Simulation summary

compound & space group & case & measured & method & remark & result \\
\hline
GaAl2C & P63/mmc & - & - & vdW-DF-C09 & - & calculated energy band gap 0.00 eV \\
rhombohedral Al7N5As2 & R3m, #160 & - & - & r2SCAN meta-GGA & - & mean atomic volume 13.1 Å^3/atom \\
tetragonal La3ScPt4 intermetallic & P4/mmm, #123 & - & - & HSE03 & - & calculated energy band gap 0.00 eV \\
tetragonal nickel cadmium zinc selenide (Ni2CdZn2Se5) & I-4m2, #119 & - & - & TASK & - & calculated energy band gap 0.00 eV \\
cubic CoIr3 intermetallic & Pm-3m, #221 & biaxially strained by +2.4% in the (001) plane & - & vdW-DF-C09 & - & calculated energy band gap 0.00 eV \\
C30H15IN9 & P1 & at 2 GPa & - & r2SCAN+D3(BJ) & doubtful: the cell isn't fully relaxed & calculated energy band gap 0.04 eV \\
rhombohedral CsLiO8BrCl & R3m, #160 & - & - & r2SCAN meta-GGA & doubtful & hole effective mass (harmonic mean over directions) 4.726 m_0 \\
ThSi2-type barium digermanide & - & - & BaGe2 (orthorhombic, Pnma): band gap 1.0 eV & SCAN & - & calculated energy band gap 0.00 eV \\
rhombohedral SrPtSb2O6 & R3, #146 & - & - & HSE06 hybrid DFT & - & electron band mass 0.84 m_0 \\
akimotoite (magnesium metasilicate) & R-3, #148 & uniaxial strain ε = -4.5% along [1-100] & unstrained MgSiO3 (enstatite, Pbca): band gap 8.8 eV (300 K, normal-incidence specular reflectance) & HSE06 hybrid DFT & - & calculated Eg^dir 8.343 eV; hole effective mass (harmonic mean over directions) 1.330 m_0; ΔE vs. the undeformed cell 23.73 meV atom⁻¹; uniaxial stress (tension positive) -19.25 GPa \\
orthorhombic cobalt gallium boride (Co3Ga2B2) & Cmmm, #65 & - & - & MACE-MPA-0 (machine-learned potential) & - & incompressibility 191 GPa \\
SrMgSi & Pnma & - & - & MACE-MPA-0 (machine-learned potential) & - & formation energy -0.41 eV per atom \\